Computed values

RhCo2Pt2 (C2/m); DFT (PBEsol); enthalpy of formation -0.02 eV atom⁻¹
diniobium nitride (Nb2N) (I4_1/amd); PET-OMat-S (machine-learned potential); enthalpy of formation -0.80 eV atom⁻¹; vs experimental value: Nb2N (hexagonal, P63/mmc): formation enthalpy -61.1 kcal/mol
CeAu2P2 (I4/mmm); PET-OMat-S (machine-learned potential); enthalpy of formation -0.52 eV atom⁻¹
hexagonal Mg2Ni; DFT (PBEsol); enthalpy of formation -0.15 eV atom⁻¹; vs experimental value: formation enthalpy -12.4 kcal/mol (hexagonal, 298 K)
MoV2N (P4/nmm); DFT (r2SCAN); enthalpy of formation -0.42 eV atom⁻¹
Ti2CoNiGe2 (Pmc2_1); hybrid DFT (HSE06); enthalpy of formation -0.58 eV atom⁻¹
Cr2ZnGa (I4/mmm); DFT (PBEsol) (remark: doubtful); enthalpy of formation 0.13 eV atom⁻¹
Mg3ZnCd2S4Se2 (P1); r2SCAN-L (remark: doubtful: it includes the strain energy of another functional's geometry); enthalpy of formation -1.17 eV atom⁻¹
MgScNO (Pbcm); DFT (PBEsol); enthalpy of formation -2.32 eV atom⁻¹
Ag2B2SSe3 (P1), P1 order with 50% unlike pairs; hybrid DFT (HSE06); enthalpy of formation -0.20 eV atom⁻¹
Sr5Pt2Sn (I4/mcm); DFT (PBEsol); enthalpy of formation -0.69 eV atom⁻¹
CsVBr6 (F-43m); WC (remark: doubtful: it includes the strain energy of another functional's geometry); enthalpy of formation -1.08 eV atom⁻¹
Ba2LaTaO6 (C2/m); MACE-MPA-0+D3(BJ) (machine-learned potential); enthalpy of formation -3.33 eV atom⁻¹
Cd5ZnSe5Te (Pmm2); DFT-LDA; enthalpy of formation -0.47 eV atom⁻¹
CuRh2Se4 (Fd-3m); SCAN (remark: doubtful: it includes the strain energy of another functional's geometry); enthalpy of formation -0.47 eV atom⁻¹
NbCr3Al2C2 (P3m1); r2SCAN+rVV10; enthalpy of formation -0.18 eV atom⁻¹
Al4InGaN2 (P-6m2); r2SCAN+SOC; enthalpy of formation -0.38 eV atom⁻¹
PtCu6Al7 (P2/m); r2SCAN+rVV10; enthalpy of formation -0.31 eV atom⁻¹
TiCoCuZn (F-43m); PET-OMat-S (machine-learned potential); enthalpy of formation -0.19 eV atom⁻¹
GdIn4 (P21/m); hybrid DFT (HSE06) (remark: doubtful: it includes the strain energy of another functional's geometry); enthalpy of formation -0.34 eV atom⁻¹
ZnBe2S3 (Cc); DFT (PBEsol); enthalpy of formation -1.00 eV atom⁻¹
Cr2Ni3 (I4/mmm); DFT (r2SCAN); enthalpy of formation 0.18 eV atom⁻¹
CdHg2S2Se (R3m); hybrid DFT (HSE06); enthalpy of formation -0.39 eV atom⁻¹
Sc4Fe2O (I4/mmm); DFT (PBEsol); enthalpy of formation -0.68 eV atom⁻¹